Task: estimate the SevenNet-l3i5+D3(BJ) (machine-learned potential) result for tetragonal BaO3Ti.
Answer: total energy with respect to the C2221 structure -5.00 meV/atom

Task: estimate the RPBE result for a two-dimensional structure of HfS4V (+4% biaxial strain in its plane).
Answer: magnetic moment 0.17 Bohr magnetons per atom

Task: estimate the PBEsol result for monoclinic O5SbTa in Pm.
Answer: incompressibility 181 GPa

Q: What does PBEsol give for orthorhombic HfMoSi4Zr2 in Pmmm (at 10 GPa)?
A: The V/N is 15.5 Å3/atom.

Task: estimate the rSCAN result for LaFe3Si2 in P6/mmm (-2.4% biaxial strain in the (0001) plane).
Answer: V/N 14.9 Å3/atom

Task: estimate the LAK result for tetragonal O4TaV in P-421m (remark: doubtful: it includes the strain energy of another functional's geometry).
Answer: enthalpy of formation -3.07 eV atom⁻¹

Q: What does PBEsol give for monoclinic Hf2Si4TiZr in Pm (+0.75% biaxial strain in the (100) plane)?
A: The longest Hf–X distance (X = first-shell neighbor) is 2.911 Å and the ε_zz (z normal to the (100) plane) is -0.393 %.

Task: estimate the PBEsol result for K2NiF4-type MoO4Sr2 (-1.2% uniaxial strain along [110]).
Answer: V/N 13.7 Å3/atom